* CH₃CH₂OH on CH₃-precovered Ru(0001) (5.9 CH₃/nm²), 1.02 nm² of surface per periodic cell: RPBE//rev-vdW-DF2 (remark: the same calculation in rev-vdW-DF2 missed its lab check on clean surfaces) surface binding energy of the adsorbate, E_b (negative if bound) 0.29 eV